Computed values

We ran LDA on r2SCAN+rVV10 geometries on a substrate-free Hf0.5Zr0.5O2 film 6 cation layers thick, cut parallel to the (-111) plane of the monoclinic P21/c crystal (Hf and Zr in alternate planes, bare, doped with 1 Ge for Hf per 44 Å² cell, dopants in the second cation layer) (remark: the same calculation in r2SCAN+rVV10 missed its lab check) and found that its segregation energy from the film's middle (negative if favorable) is -0.043 eV per Ge. We ran r2SCAN on r2SCAN+rVV10 geometries on an unsupported 6-cation-layer ZrO2 (101) slab cleaved from the tetragonal P42/nmc phase (indexed on a 3.6 × 3.6 × 5.2 Å cell, bare, doped with 1 Ge for Zr per 45 Å² cell, dopants in the outermost cation layer) (remark: the same calculation in r2SCAN+rVV10 missed its lab check) and found that its segregation energy from the film's middle (negative if favorable) is 0.006 eV per Ge.